Computed values

Compound	Space group	Functional	Remark	Magnetic moment per atom [μ_B/atom]
TaBe	No. 63	GGA-PBEsol	-	0.00
Ti3Zn3C	No. 227	r²SCAN	-	0.14
ZrNi4Sn	No. 216	r²SCAN	the magnetic order is undecided	0.11
AgCu2SbS4	No. 121	HSE	-	0.00